{"compound": "KLiTe", "space_group": "P4/nmm, tetragonal", "method": "r2SCAN", "r2SCAN BTE lattice thermal conductivity along c at 300 K [W/mK]": 1.45}
{"compound": "LiBeAs", "space_group": "P4/nmm", "method": "r2SCAN", "r2SCAN BTE lattice thermal conductivity along c at 300 K [W/mK]": 4.63}